Calculated properties

r²SCAN+rVV10 run on Y3AsS2 (space group Immm, No. 71), (100) face, 5.9 Å thick finished: surface energy = 1.4 J/m²
SG4 run on Hg3STe2 (space group Cmc2_1, No. 36), (100) face, 13.4 Å thick (remark: doubtful: it includes the strain energy of another functional's geometry) finished: surface energy = 0.1 J/m²